Calculated properties

formula  case  theory  remark  E_a(molecular desorption, 250 °C) in the Arrhenius rate law [eV]  150 °C rate constant for desorption as the intact molecule, as log10(k/s⁻¹)  250 °C rate constant for desorption as the intact molecule, as log10(k/s⁻¹)  350 °C rate constant for desorption as the intact molecule, as log10(k/s⁻¹)  450 °C rate constant for desorption as the intact molecule, as log10(k/s⁻¹)
a-SiO2 with a surface OH coverage of 4.1 per nm²  bis(acetylacetonato)dicarbonylruthenium adsorbed, slab cell with a surface area of 1.45 nm²  transition-state theory on optB88-vdW//r²SCAN+rVV10  not checked against measurements; one patch of a glass that a learned potential made; the slab has a lower form  1.46  3.1  6.4  8.7  10.3